First-principles data

According to r2SCAN+rVV10, Sb-doped anatase TiO2 (4 Sb on Ti sites and 1 Ti vacancy per 12 formula units) (most favorable arrangement found, P1 symmetry, no external stress) (remark: not checked against measurements) has a fractional contribution of oxygen to the valence band edge of 0.95, a Ti character of the CBM of 0.91 and an O character of the CBM of 0.07.
According to r2SCAN+rVV10, CaTiO3 (perovskite, 8 f.u.) with Sc-for-Ti substitution (×1) and interstitial H (×1) (most favorable arrangement found, P1 symmetry, no external stress) (remark: not checked against measurements) has a fractional contribution of oxygen to the valence band edge of 0.96 and a Ti character of the CBM of 0.95.
At the r2SCAN+rVV10 level, the perovskite polymorph of LaLuO3 (Pnma phase, (110) film biaxially strained by -2%) (remark: not checked against measurements; 4f levels left out) shows a fractional contribution of oxygen to the valence band edge of 0.93, a fractional contribution of lutetium to the valence band edge of 0.05, a La character of the CBM of 0.68 and a Lu character of the CBM of 0.29.